Computed values

| Crystal | Symmetry | Theory | Splitting of the top two valence bands [eV] |
|---|---|---|---|
| Bi1 O3 Sr1 | #146 | r2SCAN | 0.99 |
| N4 Sr4 Zr1 | #2 | r2SCAN | 0.09 |
| delta-SrSiO₃ | - | r2SCAN | 0.13 |
| Cl8 Cs4 K3 Na1 | #166 | r2SCAN+rVV10 | 0.00 |
| Cu1 Na1 Se3 Ti1 | #11 | r2SCAN | 0.20 |
| C₃H₅N₅O | #14 | r2SCAN+rVV10 | 0.00 |
| Ga1 La1 O2 S1 | #99 | r2SCAN | 0.00 |
| Ba1 O4 S1 | #14 | r2SCAN | 0.00 |
| Br5 Rb2 Sb1 | #107 | r2SCAN+rVV10 | 0.40 |
| Na4PbO4 | P-1 | r2SCAN | 0.00 |
| Al2 Cl8 In1 Tl1 | #148 | r2SCAN+rVV10 | 0.92 |
| Cs2LaBiS4 | P2/m | r2SCAN+rVV10 | 0.56 |
| Ce1 Mg1 S5 Sr2 | #36 | r2SCAN | 0.03 |
| Te6 Tl3 Tm1 Y2 | #12 | r2SCAN+rVV10 | 0.92 |
| Pb1 Te1 | #8 | r2SCAN+rVV10 | 0.20 |
| Al1 O8 Rb1 Ti3 | #8 | r2SCAN | 0.16 |
| C14H10HgN6S2 | C2/c | r2SCAN+rVV10 | 0.00 |
| C13H16BNO2 | C2/c | r2SCAN+rVV10 | 0.00 |
| C₄H₄BrCsN₂O₃ | #14 | r2SCAN+rVV10 | 0.00 |
| C₇H₅N₃S₂ | #14 | r2SCAN+rVV10 | 0.00 |
| As2 K1 Na1 Pb2 | #156 | r2SCAN+rVV10 | 0.63 |
| A-type Tm₂SiO₅ | - | r2SCAN | 0.00 |
| Cl6 Na1 Rb1 Zr1 | #163 | r2SCAN+rVV10 | 0.00 |
| HgNO2 | P21/c | r2SCAN+rVV10 | 0.46 |
| F4 Sr1 Zn1 | #140 | r2SCAN | 0.00 |
| At1 Ba2 Bi1 | #166 | r2SCAN+rVV10 | 0.00 |
| C17H9ClO3 | P-1 | r2SCAN+rVV10 | 0.02 |
| Bi1 F1 Pb1 S2 | #129 | r2SCAN+rVV10 | 0.00 |
| Li2CaGeBr6 | C2/c | r2SCAN+rVV10 | 0.04 |
| F2 O1 Sn2 | #11 | r2SCAN+rVV10 | 1.38 |
| Be1 Na4 P2 | #166 | r2SCAN | 0.00 |
| Ba2 O8 Pb3 | #12 | r2SCAN | 0.14 |